Crystal, Functional, Result
P atom adsorbed on the Ir(111) surface, rev-vdW-DF2, shortest bond from adsorbate P to surface Ir 2.30 Å
PH2 adsorbed on Si-terminated IrSi(011) (axes b < a < c), rev-vdW-DF2, shortest bond from adsorbate P to surface Ir 2.28 Å; P-H bond length within the adsorbate 1.42 Å